Simulation summary

a-InGaZnO₄ obtained at a quenching rate of 3 K ps⁻¹, O atom (bonded to 1 In, 1 Ga and 1 Zn; 3.80 Å from the defect) at an O vacancy holding two H (charge 0; as two H on metals; the missing O was bonded to 2 In and 1 Zn; nearest metals In at 2.0 Å, In at 2.1 Å, Zn at 2.2 Å, Ga at 2.9 Å and Zn at 3.3 Å)
functional: r2SCAN meta-GGA
remark: such values missed their lab check; a learned potential made the glass
C_Q(¹⁷O): 4.52 MHz
η (EFG): 0.46

elementary step SiH₃Cl* → SiH₃* + Cl* at the Co/Si-terminated (110) surface of CoSi₂
functional: rev-vdW-DF2
remark: this method missed its lab check; it probably has a faster way to split
activation energy from the adsorbed reactant: 0.48 eV
energy of the activated complex relative to the reactant in the gas phase: 0.04 eV

Si-I, Co interstitial, charge +1, spin 1, about Td symmetry, nucleus: Si with 4 Si at 2.35 to 2.36 Å, 4.78 Å from the atom with the most spin, mean of 4 alike
functional: HSE06 hybrid DFT
remark: the isotropic part lacks core polarization
²⁹Si A-tensor principal component of least magnitude: 2.57 MHz
middle principal silicon-29 HFC value by magnitude: 2.57 MHz
largest-magnitude principal value of the ²⁹Si hyperfine tensor: 2.69 MHz

an O vacancy with added N near the interface of amorphous SiO2 on amorphous InGaZnO4, 6.4 Å into the amorphous InGaZnO4 from interface 1
functional: HISS
remark: one site in one model; includes a wider rearrangement of the stack; not checked against measurements
energy required to remove the N atom to a free neutral atom at fixed defect charge +1: 3.78 eV

elementary step SiI₂N(CH₃)₂* + * → SiIN(CH₃)₂* + I* on NbSi₂(10-12) with Si termination
functional: RPBE//rev-vdW-DF2
remark: not checked against measurements
reaction energy with each species adsorbed separately: -0.69 eV

thermal ALD of CuAl2 on Al-terminated θ-CuAl2(001) from Cu(hfac)(vtms), then AlH3(N(CH3)3), doses: 10 Pa for 2 s then 100 Pa for 10 s, with 5 s purges, hfac: hexafluoroacetylacetonate, vtms: vinyltrimethylsilane, SiC5H12
functional: a mean-field microkinetic model on r2SCAN+rVV10//rev-vdW-DF2 (worse than guessing on published processes)
remark: this model missed its lab check; the model has no sink for the precursor's carbon, so any that stays limits growth; some by-products' volatility is assumed; saturation is unsure, as dense layers rebuild the surface; the cycles deposit an excess of the co-reactant's metal, with solid Al2O3 favoured; the co-reactant alone keeps depositing its own metal
net Al deposition per ALD cycle at 100 °C: 200 atoms/nm²
net Cu deposition per ALD cycle at 100 °C: 0.00 atoms/nm²
net Al deposition per ALD cycle at 200 °C: 100000 atoms/nm²
net Cu deposition per ALD cycle at 200 °C: 0.00 atoms/nm²
net Al deposition per ALD cycle at 400 °C: 1e+07 atoms/nm²
net Cu deposition per ALD cycle at 400 °C: 0.075 atoms/nm²

gaseous Zr(NH2)2(NMe2)2, name: diamidobis(dimethylamido)zirconium
functional: B2GP-PLYP-D3(BJ)//ωB97X-D3(BJ)
remark: not checked against measurements
VIE: 7.79 eV
adiabatic ionization energy: 6.93 eV

Ir in Fm-3m, free-standing 1.78 nm thick (111) film, 8 atomic layers, with 7.8 O atoms/nm² adsorbed in an ordered layer on the top face
functional: PBEsol + non-self-consistent spin-orbit coupling on rescaled r2SCAN geometries
N(E_F) per atom of the conductor: 1.01 states/(eV atom)